* SrMg11Ni (P-1), neutral Mg vacancy (next to 10 Mg), 26-atom cell, from the pure elements: vdW-DF2 E_form 0.47 eV
* hexagonal BaNi₂Si (P6₃/mmc, hexagonal), v_Ni× defect, 32-atom supercell, referenced to the pure elements: TM (remark: doubtful: it includes the strain energy of another functional's geometry) E_form 1.19 eV
* monoclinic ZrTaSn₂Se₈ (P2/m, monoclinic), Zrᵢ× defect, 36-atom supercell, referenced to the pure elements: rev-vdW-DF2 (remark: doubtful: it includes the strain energy of another functional's geometry) E_form -2.62 eV
* Ga3Al4P7 (R3), neutral Al vacancy (site 1 of 2), 28-atom cell, from the pure elements: SCAN+rVV10 (remark: doubtful: it includes the strain energy of another functional's geometry) E_form 5.32 eV
* tetragonal MgIn₂Se₄ (magnesium indium selenide) (P4̄2m, tetragonal), Oᵢ× defect, 28-atom supercell, referenced to the pure elements: SevenNet-0 (machine-learned potential) E_form -0.61 eV
* tetragonal LaRu₂Ga₂B (P4/mmm, tetragonal), Ga_B× defect, 24-atom supercell, referenced to the pure elements: PET-OMAD-S (machine-learned potential) E_form 1.46 eV
* rhombohedral KB₂SbO₆ (R3̄, rhombohedral), Liᵢ× defect, 40-atom supercell, referenced to the pure elements: r2SCAN E_form -0.02 eV
* trigonal Y₃PdAuAgIn₃ (P3, trigonal), Y_In× defect, 27-atom supercell, referenced to the pure elements: PET-OMat-S (machine-learned potential) E_form 0.70 eV
* trigonal Sr₃PtIn₃Sn₂ (P31m, trigonal), v_Sn× defect, 27-atom supercell, referenced to the pure elements: HSE06 (remark: doubtful: it includes the strain energy of another functional's geometry) E_form 0.90 eV
* monoclinic YbCuAl₂ (C2/m, monoclinic), v_Cu× defect (site 2 of 2), 36-atom supercell, referenced to the pure elements: SevenNet-l3i5 (machine-learned potential) E_form 0.83 eV
* monoclinic CaLa₂Se₄ (P2/m, monoclinic), Ca_La× defect (site 1 of 2), 28-atom supercell, referenced to the pure elements: r2SCAN E_form 2.12 eV
* Sr3Zn8Ga3 (P-1), neutral Sr vacancy (next to 4 Ga and 12 Zn), 28-atom cell, from the pure elements: optB88-vdW (remark: doubtful: it includes the strain energy of another functional's geometry) E_form 2.09 eV
* tetragonal CaGa₂SiN₄ (I4̄2m, tetragonal), Nᵢ× defect, 32-atom supercell, referenced to the pure elements: MACE-MPA-0 (machine-learned potential) E_form 2.72 eV
* monoclinic Sr₃Ag₈Sn (Cm, monoclinic), Arᵢ× defect, 36-atom supercell, referenced to the pure elements: PET-MAD-S 1.6 (machine-learned potential) E_form 3.42 eV
* rhombohedral Sn₃PtS₈ (R3̄m, rhombohedral), S_Sn× defect, 24-atom supercell, referenced to the pure elements: rev-vdW-DF2 E_form 2.68 eV
* Na2TlBiI6 (R3), neutral I vacancy (site 2 of 2), 30-atom cell, from the pure elements: HSE06 E_form 1.76 eV
* cubic Ta₃In (Pm3̄n, cubic), v_Ta× defect, Ta-rich environment, 32 atoms per supercell: PET-MAD-S 1.6 (machine-learned potential) E_form 2.46 eV
* orthorhombic Nb₂MoVS₈ (Pmm2, orthorhombic), Va_S× defect (next to 1 Mo and 2 Nb), 24-atom supercell, referenced to the pure elements: r2SCAN (remark: doubtful: it includes the strain energy of another functional's geometry) E_form 2.84 eV
* monoclinic Mg₃CdZn₄S₈ (Cm, monoclinic), Sᵢ× defect, 32-atom supercell, referenced to the pure elements: HSE06 (remark: doubtful: it includes the strain energy of another functional's geometry) E_form 1.85 eV
* tetragonal InGa₂AlSb₄ (I4̄2m, tetragonal), Hᵢ× defect, 32-atom supercell, referenced to the pure elements: r2SCAN E_form 1.47 eV
* trigonal ZrSn₄S₂Se₈ (P3m1, trigonal), v_Sn× defect (site 3 of 4), 45-atom supercell, referenced to the pure elements: r2SCAN+D3(BJ) (remark: doubtful: the cell's symmetry or starting geometry may have kept it from a lower structure) E_form 5.55 eV
* TiPdNiSn (F-43m), neutral Ni-on-Pd antisite, 32-atom cell, from the pure elements: LDA (remark: doubtful: it includes the strain energy of another functional's geometry) E_form 0.37 eV
* monoclinic In₃Ga₃As₂Sb₄ (Cm, monoclinic), v_As× defect (next to 3 Ga and 1 In), 36-atom supercell, referenced to the pure elements: r2SCAN (remark: doubtful) E_form 2.72 eV
* cubic Y₁₂Ni₆Sn (Im3̄, cubic), v_Y× defect, 38-atom supercell, referenced to the pure elements: HSE06 (remark: doubtful: it includes the strain energy of another functional's geometry) E_form 2.77 eV
* trigonal Mo₃S₅Se (P3m1, trigonal), S_Se× defect, 36-atom supercell, referenced to the pure elements: r2SCAN+rVV10 E_form -0.55 eV
* Ge2BiGaTe5 (R3m), neutral Bi vacancy, 36-atom cell, from the pure elements: r2SCAN (remark: doubtful: it includes the strain energy of another functional's geometry) E_form 1.21 eV
* tetragonal Sc₂TiGa₉ (P4/mmm, tetragonal), Ti_Ga× defect (site 3 of 4), 24-atom supercell, referenced to the pure elements: PBEsol E_form 0.40 eV
* monoclinic Ca₃Mg₃In₈ (C2/m, monoclinic), v_Mg× defect (next to 6 In and 2 Mg), 28-atom supercell, referenced to the pure elements: MACE-MPA-0 (machine-learned potential) E_form 0.45 eV
* rhombohedral Ti₃Nb₃Ir₂ (R32, rhombohedral), Nb_Ir× defect, 32-atom supercell, referenced to the pure elements: r2SCAN E_form 2.89 eV
* triclinic Sc₆Si₂Te₃Se (P1̄, triclinic), v_Te× defect (site 1 of 2), 36-atom supercell, referenced to the pure elements: HSE06 (remark: doubtful: it includes the strain energy of another functional's geometry) E_form 3.76 eV
* tetragonal NiAl (nickel monoaluminide) (I4₁/amd, tetragonal), Oᵢ× defect, Ni-rich environment, 36 atoms per supercell: PBEsol E_form -0.60 eV
* monoclinic ZnN₆ (C2, monoclinic), v_N× defect (site 6 of 8), Zn-rich environment, 42 atoms per supercell: LDA (remark: doubtful: it includes the strain energy of another functional's geometry) E_form 0.70 eV